Simulation summary

With rev-vdW-DF2, we obtain for the (100) face of TaMg<sub>2</sub>N<sub>3</sub> (space group Cmc2<sub>1</sub>) (15.2 Å film) an E<sub>vac</sub> − E<sub>CBM</sub> of 2.16 eV.

Calculations on the (100) face of sodium iodate (NaIO<sub>3</sub>) (space group Pnma) (12.8 Å film) with HSEsol yield an E<sub>vac</sub> − E<sub>CBM</sub> of 2.98 eV.

Calculations on the (110) face of BiCuSF<sub>2</sub> (space group Cmcm) (11.0 Å film) with DFT-r2SCAN yield an E<sub>vac</sub> − E<sub>CBM</sub> of 3.44 eV.

Calculations on the (11-20) face of PtBaTe (space group P6<sub>3</sub>/mmc) (4.6 Å film) with DFT-r2SCAN yield an E<sub>vac</sub> − E<sub>CBM</sub> of 2.62 eV.

Calculations on the (0001) face of AcAt<sub>3</sub> (space group P6<sub>3</sub>/m) (12.3 Å film) with sX-LDA yield an E<sub>vac</sub> − E<sub>CBM</sub> of 3.43 eV.

Calculations on the (100) surface of Li2SnO3 (space group Cmc21) (15.1 Å film) with optB88-vdW yield an E<sub>vac</sub> − E<sub>CBM</sub> of 3.97 eV.

With DFT-PBEsol, we obtain for the (010) face of Bi<sub>4</sub>S<sub>5</sub>Se (space group C2/m) (6.1 Å film) an E<sub>vac</sub> − E<sub>CBM</sub> of 4.56 eV.

With DFT-HSE06, we obtain for the (11-20) face of SnCdPb<sub>3</sub>S<sub>5</sub> (space group R3m) (4.1 Å film) an E<sub>vac</sub> − E<sub>CBM</sub> of 2.83 eV.